1. cubic Sn2Y6ON (Fm-3m, No. 225): r2SCAN meta-GGA mean Bader charge (Y) 1.41 e, mean Bader charge (Sn) -2.37 e, mean Bader charge (O) -1.60 e, mean Bader charge (N) -2.12 e
2. monoclinic Ga11ZnCo4 (P2/m, No. 10): r2SCAN meta-GGA electrons per atom (filled shells, Co 3d) 8.0, band centre from the Fermi level (filled shells, Co 3d) -2.17 eV, electrons per atom (filled shells, Zn 3d) 9.9, band centre from the Fermi level (filled shells, Zn 3d) -7.76 eV, electrons per atom (filled shells, Ga 4s) 1.1, band centre from the Fermi level (filled shells, Ga 4s) -6.63 eV
3. tetragonal Cu2PtPd (P4/mmm, No. 123): r2SCAN meta-GGA formation energy -0.13 eV per atom
4. tetragonal IrRh3Ca2Sb4 (P-4m2, No. 115): r2SCAN meta-GGA volume 21.2 Å³ per atom